formula & space group & case & method & remark & overall reaction energy per removed atom [eV] \\
\hline
α-AlF3(11-20) & - & reaction Al* + 3 F* + Hacac(g) → Al vacancy + AlF2(acac)(g) + HF(g) at a top Al atom (originally bonded to 5 F), 1.39 nm² cell & HSE06-D3(BJ)//r²SCAN+rVV10 & r2SCAN+rVV10 missed its lab check on which materials etch & 2.72 \\
bulk ZnO & P63mc & etch reaction ZnO(s) + 2 HCl(g) + 2 CO(g) → ZnCl2(CO)2(g) + H2O(g) & HSE06-D3(BJ)//r²SCAN+rVV10 & only r2SCAN+rVV10 has a lab check's verdict & -0.40 \\
bulk crystalline ZnCl2 & Pna21 & etch reaction ZnCl2(s) + Hacac(g) → ZnCl(acac)(g) + HCl(g) & ωB97M-V//r²SCAN+rVV10 & only r2SCAN+rVV10 has a lab check's verdict & 1.62 \\
bulk crystalline GaF3 & R-3c & etch reaction GaF3(s) + 2 CH4(g) → GaF(CH3)2(g) + 2 HF(g) & ωB97M-V//r²SCAN+rVV10 & only r2SCAN+rVV10 has a lab check's verdict & 4.24 \\